First-principles data

At the LDA level, PdGeAs (F$\bar{4}$3m, #216) shows a density of states within about 0.2 eV of the Fermi level of 0.533 states/eV per atom and a mean Fermi velocity of 7.278 10⁵ m/s.

According to GGA-PBEsol, 1T-palladium ditelluride (at 6 GPa) (remark: without LO-TO splitting) has a highest zone-center phonon of 198 cm⁻¹.